Simulation summary

PBEsol on HSE06 geometries gives a Sn atom occupying an As lattice site (Sn_As) in zinc-blende gallium(III) arsenide (charge 0, spin 1/2, about C1 symmetry, nucleus: Sn with 4 Ga at 2.54 to 2.65 Å, part of the defect and with the most spin) (remark: probably depends on the cell's size; sensitive to the k-mesh) a net spin on the atom (in its Voronoi cell) of 0.133 electrons.
r2SCAN on HSE06 geometries gives a B atom occupying a Si lattice site complexed with a C-on-Si antisite defect (B_Si–C_Si) in 4H-silicon carbide (4H polytype, charge 0, spin 1/2, on the quasi-cubic site of Si and the quasi-cubic site of Si, about C1 symmetry, nucleus: C with 4 C at 1.57 to 1.67 Å, part of the defect, 1.57 Å from the atom with the most spin) a net spin on the atom (in its Voronoi cell) of -0.012 electrons.
PBEsol on HSE06 geometries gives an Al atom occupying a Si lattice site complexed with a P atom occupying a Si lattice site (Al_Si–P_Si) in zircon (ZrSiO4) (charge +1, spin 1/2, about Cs symmetry, nucleus: P with 4 O at 1.54 Å, part of the defect, 5.24 Å from the atom with the most spin) a net spin on the atom (in its Voronoi cell) of 0.000 electrons.
HSE06 gives a Mg atom occupying a Ti lattice site complexed with an O vacancy defect (Mg_Ti–v_O) in rutile titania in P42/mnm (charge -1, spin 1/2, about C1 symmetry, nucleus: Ti with 6 O at 1.91 to 2.03 Å, 3.53 Å from the atom with the most spin, mean of 2 alike) a net spin on the atom (in its Voronoi cell) of 0.015 electrons, a net s spin on the atom (in its PAW sphere) of 0.001 electrons and a net d spin on the atom (in its PAW sphere) of 0.015 electrons.